* Ca4Al6O12Te (space group I-43m): r²SCAN energy of formation -3.21 eV/atom
* BaInSiH (space group R3m, No. 160): r2SCAN+rVV10 density 4.90 g/cm³, energy above competing phases 46 meV/atom, cohesive energy 3.46 eV/atom, states at Fermi level 0.02 per eV per atom
* zinc-doped GaAs with a dopant concentration of 10^18.1 cm⁻³, annealed at 500 °C after growth at 750 °C, an anion share of 0.2 and a hydrogen partial pressure of 10^−2 bar: HSE (33% exact exchange) with charged-cell correction acceptor level 0.0236 eV
* Au3Pd/Pd/Re(0001) at 150 °C: RPBE harmonic vibrations M-CO stretch of atop CO 371 cm⁻¹, C-O stretch of atop CO 2062 cm⁻¹
* LaThNi4 (space group F-43m, No. 216): r²SCAN density 10.39 g/cm³, energy above competing phases 75 meV/atom, cohesive energy 5.02 eV/atom, states at Fermi level 0.52 per eV per atom
* GaP doped with zinc to 5×10¹⁶ cm⁻³ and strained by +0.52%: VASP (r2SCAN) (remark: the next with an even envelope) splitting to the next level 30.2 meV
* solid solution of 40 mol% AlAs in AlSb, Be-doped at a level of 10^19 cm⁻³, after growth at 800 °C with anion share 0.5: HSE (33% exact exchange) defect energies in mass action log10 of the holes per cm³ 19.00, log10 of the solubility per cm³ 18.88, supersaturation 0.0513 eV
* K2ZnSiO4 (space group I-4, No. 82), neutral V_Zn, Zn-rich: r²SCAN defect formation energy 6.59 eV